DFT results

| Compound | Space group | Case | Functional | Remark | Result |
|---|---|---|---|---|---|
| GaP0.244Sb0.756 | No. 216 | random solid solution | r2SCAN+rVV10 | - | mixing energy 37.6 meV/atom; interaction parameter 0.407 eV per shared site; density 5.37 g/cm³; volume above Vegard's law -0.2 % |
| Ga2ZrI6 | No. 148 | - | HSE06 hybrid DFT | - | calculated layer band gap 1.79 eV |
| HfZrO4 | No. 4 | neutral Vac_Zr center, Zr-rich | r2SCAN meta-GGA | - | defect formation energy 15.59 eV |
| BaPr2NiO5 | Immm | (010) surface, ending in 2 O over BaPr2NiO, from the bulk band edges | r2SCAN+U | 4f levels left out | ionization potential 5.37 eV |